| Formula | Symmetry | System | Theory | Remark | Result | lab value |
|---|---|---|---|---|---|---|
| orthorhombic TaW | Cmmm | under biaxial strain of -2.4% in the (100) plane | CHGNet 0.3.0 (machine-learned potential) | - | V/N 17 Å³ per atom | - |
| hexagonal diamond Sn | P6_3/mmc | - | DFT (PBE) | - | elastic Debye temperature θD 198.0 K | Sn (white): Debye temperature = 200 K (low temperature limit) |
| rhombohedral BiAl3O6 | R3 | - | hybrid DFT (HSE06) | - | calculated VBM–CBM gap 3.9 eV | - |
| orthorhombic ordered Ta0.75Nb0.25C | Cmmm | - | LAK | - | D(E) averaged from about 0.2 eV below to about 0.2 eV above EF 0.309 states/eV per atom | - |
| orthorhombic Cd2SnS2Se | Imm2 | - | DFT (PBE) | doubtful: it includes the strain energy of another functional's geometry | formation energy -0.5 eV atom⁻¹ | - |
| monoclinic Pb5CdTe6 | C2/m | - | GFN1-xTB (tight binding) | - | V/N 30 Å³ per atom | - |
| monoclinic ordered Ga0.5Al0.5N | Cm | - | PET-MAD-S 1.6 (machine-learned potential) | - | V/N 11 Å³ per atom | - |
| cubic Rb2HfCl6 | Fm-3m | with the lattice vectors of Cs2HfCl6 | DFT (PBE) | - | isotropic shear modulus μ (Hill approximation) 3.39 GPa; Hill-averaged Young's modulus 8.47 GPa; elastic stiffness coefficient c11 10.10 GPa; elastic stiffness coefficient c12 3.37 GPa; elastic stiffness coefficient c44 3.41 GPa | - |
| rhombohedral ZrSn3S8 | R-3m | uniaxially strained by -3% along [0001] | DFT (PBE) | - | cell length a 7.510 Å; cell parameter along the c axis 17.68 Å; crystallographic density Dx 4.059 g cm⁻³; average distance from each atom to its closest neighbor 2.591 Å; min. S–1NN distance 2.583 Å; longest S–neighbour distance in the first coordination sphere 2.605 Å | - |
| PbO | - | two-dimensional (2D) nanosheet, uniaxial ε = +1% along the shortest lattice translation | rev-vdW-DF2 | without LO-TO splitting | top zone-centre optical mode 488 1/cm | - |
| monoclinic ordered In0.5Ga0.5Sb | Cm | 39% unlike-species pairs, Cm ordering | DFT (PBEsol) | - | calculated VBM–CBM gap 0.0 eV | In0.5Ga0.5Sb (alloy, F-43m): band gap = 0.43 eV |
| WAl2 | Fm-3m | on the lattice of TaAl2 | DFT (PBE) | - | average distance from each atom to its closest neighbor 2.713 Å; average W-site bond length (8 nearest neighbors) 2.713 Å | - |